1. OH-terminated m-HfO₂(001) (7.6 bridging OH nm⁻²), Cl atom (in CH3AlCl; bonded to Al, and to Hf of the surface; accepting an H bond from O) of the adsorbed product of the step O-H* + AlMe2Cl → O-AlMeCl* + CH4, adsorbed at an areal density of 0.95/nm²: HSE06 ΔSCF on r2SCAN+rVV10 geometries (remark: not checked against measurements; the product may have lower forms) Cl 2p3/2 core-level shift vs. gas-phase dimethylaluminum chloride (Cl bonded to Al) -1.69 eV